First-principles data

Task: estimate the r²SCAN result for interstitial hydrogen near the interfaces of Si3N4 with the two polar faces of Al0.25Ga0.75N (1.2 Å into the Al0.25Ga0.75N from interface 1, the metal face, (0001), of Al0.25Ga0.75N against Si3N4, bonded to 1 N at charge +1, bonded to 2 Al + 1 Ga at charge -1) (remark: one site in one model; its depth differs with its charge; the same calculation in HSE06 missed its lab check).
Answer: +1/-1 trap level above the Al0.25Ga0.75N valence band edge 2.42 eV